First-principles data

Sr₂NiGe in R3m, #160 by HSE06 hybrid DFT (remark: doubtful: it includes the strain energy of another functional's geometry) → E_form -0.39 eV per atom
Pd2Al in Pnma, Sb substituting for Pd (site 2 of 2), 1 in 16 by vdW-DF2 → density of states within about 0.4 eV of the Fermi energy 0.271 states/eV per atom
RbLaSe₂ (112̄0) in R3̄m, #166, 17.6 Å film by optB88-vdW → E_vac − E_CBM 2.23 eV
MgZn₂SSe₂ in I4̄m2, #119 by SevenNet-0 (machine-learned potential) → E_form -0.91 eV per atom
La₂Pt₅Zn₅ in Pmmm, #47, neutral vacancy on the lanthanum sublattice (next to 10 Pt and 8 Zn), 24-atom cell by DFT (PBEsol) → density of states within about 0.4 eV of the Fermi energy 0.426 states/eV per atom
ordered LiHf₀.₂₅Ti₀.₇₅RhPb in P4̄3m, #215 by MACE-MPA-0+D3(BJ) (machine-learned potential) → polycrystalline shear wave velocity 2.234 km/s, elastic Debye temperature θD 297.0 K
Mn₂FeIr in Fm3̄m, #225 by MACE-MPA-0 (machine-learned potential) → mixing enthalpy with respect to Fm3̄m Fe₃Ir and Fm3̄m Mn₃Ir -8.967 meV/atom
LiSb₃O₄Cl₂ in Amm2, #38 by HSE06 hybrid DFT → computed largest Eg near the Fermi energy 2.942 eV, computed energy separation between the highest filled and lowest empty states 2.942 eV
NbW₂S₅Te, neutral vacancy on the tungsten sublattice (next to 4 S and 2 Te) in a sheet, 27-atom cell by r2SCAN meta-GGA → density of states within about 0.4 eV of the Fermi energy 0.395 states/eV per atom
Mg₂GeO₄ in Pbam, #55 by HISS → computed VBM–CBM gap 6.54 eV; vs expt.: Mg2GeO4 (spinel, Fd-3m): optical gap 5.1 eV (film, spectroscopic ellipsometry)
ZrGe in Pnma, (001) surface, 13.4 Å film by r2SCAN meta-GGA → density of states within about 0.2 eV of the Fermi energy 0.477 states/eV per atom
BaBiS2F in P4/nmm, (100) surface, 4.2 Å film by DFT-LDA → E_vac − E_VBM 5.88 eV
Cu₄P₄As₇N in P1, #1 by r2SCAN meta-GGA → E_form 0.08 eV per atom
Zr₃PtNi₂Zn₃ in P31m, #157, neutral vacancy on the zirconium sublattice, 27-atom cell by r2SCAN meta-GGA → density of states within about 0.4 eV of the Fermi energy 0.666 states/eV per atom
Ti₄SbN₂S (112̄0) in P6̄m2, #187, 6.4 Å film by BLYP (remark: doubtful: it includes the strain energy of another functional's geometry) → surface formation energy 1.07 J m-2
ordered Ge₀.₁₂₅Si₀.₈₇₅ in P2/c, #13, neutral vacancy on the silicon sublattice (site 2 of 4), 32-atom cell by r2SCAN meta-GGA → average outward displacement of the defect's nearest neighbors -0.239 Å, maximum host-atom displacement Δr_max 0.360 Å
NbTi₂SnS₈ in C2, #5, indium incorporated on the titanium sublattice (site 1 of 2), 1 in 8 by r²SCAN+D3(BJ) → lattice parameter a 11.52 Å, b 7.069 Å, lattice parameter c 6.150 Å, average distance from the impurity site to the 6 nearest atoms 2.597 Å, change in average atomic volume 1.633 %
Ir₂In₃ (0001) in P3̄m1, #164, 16.5 Å film by HSE06 hybrid DFT → electron work function 4.26 eV
AuAg₃ in I4/mmm, #139, copper incorporated on the gold sublattice, 1 in 8 by r2SCAN meta-GGA → lattice parameter a 4.093 Å, lattice parameter c 8.200 Å, average distance from the impurity site to the 12 nearest atoms 2.851 Å, change in average atomic volume -0.964 %
La₂Cu₂O₅ in Pbam, #55, gadolinium incorporated on the lanthanum sublattice, 1 in 8 by DFT (PBEsol) → density of states within about 0.4 eV of the Fermi energy 0.252 states/eV per atom, near-EF spin polarization 1.06 %, maximum site-projected spin moment 6.786 Bohr magnetons
ordered Hg₀.₂Zn₀.₈S₀.₂Te₀.₈ in Imm2, #44 by MACE-MPA-0 (machine-learned potential) (remark: without LO-TO splitting) → highest-frequency Γ mode without LO–TO splitting 265 cm-1
BaIr2Sn2 in P4/nmm, (100) surface, 9.1 Å film by r2SCAN meta-GGA → computed VBM–CBM gap 0.00 eV
Mn₂AgAl₃ in P4/mmm, #123, neutral aluminum-on-manganese antisite, 24-atom cell, from the pure elements by DFT-LDA (remark: doubtful: it includes the strain energy of another functional's geometry) → ΔEf 0.38 eV
Au₃Al₂ (101̄1) in R3̄m, #166, 10.5 Å film by r2SCAN meta-GGA → surface formation energy 0.95 J m-2